Task: estimate the DFT (PBEsol) result for Zr2TaSi2 in P4/mbm.
Answer: elastic stiffness constant C33 241.8 GPa, elastic stiffness constant C44 134.6 GPa, VRH Poisson's ratio 0.223, aggregate compressional wave velocity V_P 6.306 km s⁻¹, speed of sound (shear waves, polycrystal) 3.767 km s⁻¹ and elastic Debye temperature θ_D 480.4 K

Task: estimate the DFT (PBEsol) result for Sc3SiN in P4/mbm.
Answer: elastic stiffness constant C33 218.1 GPa, elastic stiffness constant C44 76.92 GPa, VRH Poisson's ratio 0.243, aggregate compressional wave velocity V_P 7.894 km s⁻¹, speed of sound (shear waves, polycrystal) 4.600 km s⁻¹ and elastic Debye temperature θ_D 604.5 K

Task: estimate the r2SCAN meta-GGA result for La2InGe2 in P4/mbm.
Answer: elastic stiffness constant C33 114.7 GPa, elastic stiffness constant C44 50.66 GPa, VRH Poisson's ratio 0.266, aggregate compressional wave velocity V_P 3.986 km s⁻¹, speed of sound (shear waves, polycrystal) 2.251 km s⁻¹ and elastic Debye temperature θ_D 249.8 K

Task: estimate the HSE06 hybrid DFT result for ordered Hf0.5Zr0.5N in P-6m2.
Answer: elastic stiffness constant C33 592.9 GPa, elastic stiffness constant C44 126.1 GPa and VRH Poisson's ratio 0.242

Q: What does DFT (PBEsol) give for Ta4AuC3 in P6_3/mmc?
A: The elastic stiffness constant C33 is 437.3 GPa, the elastic stiffness constant C44 is 106.9 GPa and the VRH Poisson's ratio is 0.303.

Task: estimate the DFT (PBEsol) result for Ca3PClI2 in P4/mmm.
Answer: elastic stiffness constant C33 81.36 GPa, elastic stiffness constant C44 14.68 GPa, highest Γ-point phonon frequency of the simulation cell 244.6 1/cm, VRH Poisson's ratio 0.242, aggregate compressional wave velocity V_P 4.420 km s⁻¹ and speed of sound (shear waves, polycrystal) 2.580 km s⁻¹

Task: estimate the DFT (PBEsol) result for ZrAu2Al2 in P4/nmm.
Answer: elastic stiffness constant C33 185.7 GPa, elastic stiffness constant C44 49.47 GPa, VRH Poisson's ratio 0.373, aggregate compressional wave velocity V_P 4.335 km s⁻¹, speed of sound (shear waves, polycrystal) 1.949 km s⁻¹ and elastic Debye temperature θ_D 250.3 K

Task: estimate the DFT (PBEsol) result for CaCu2Zn2 in I4/mmm.
Answer: elastic stiffness constant C33 102.3 GPa, elastic stiffness constant C44 9.65 GPa, VRH Poisson's ratio 0.410, aggregate compressional wave velocity V_P 3.982 km s⁻¹, speed of sound (shear waves, polycrystal) 1.552 km s⁻¹ and elastic Debye temperature θ_D 203.8 K

Q: What does HSE06 hybrid DFT give for Au2CuSn in R3m?
A: The elastic stiffness constant C33 is 131.0 GPa, the elastic stiffness constant C44 is 5.13 GPa and the VRH Poisson's ratio is 0.448.

Task: estimate the DFT (PBEsol) result for La4In2O in I4/mmm.
Answer: elastic stiffness constant C33 67.20 GPa, elastic stiffness constant C44 7.52 GPa, VRH Poisson's ratio 0.360, aggregate compressional wave velocity V_P 3.484 km s⁻¹, speed of sound (shear waves, polycrystal) 1.631 km s⁻¹ and elastic Debye temperature θ_D 178.4 K

Task: estimate the DFT (PBEsol) result for IrNi2Ge2Si in P4mm.
Answer: elastic stiffness constant C33 280.9 GPa, elastic stiffness constant C44 55.03 GPa, VRH Poisson's ratio 0.362, aggregate compressional wave velocity V_P 4.975 km s⁻¹, speed of sound (shear waves, polycrystal) 2.312 km s⁻¹ and elastic Debye temperature θ_D 325.1 K

Q: What does DFT (PBEsol) give for Ca2ZrPt3Ge4 in P-4m2?
A: The elastic stiffness constant C33 is 170.5 GPa, the elastic stiffness constant C44 is 37.46 GPa and the VRH Poisson's ratio is 0.367.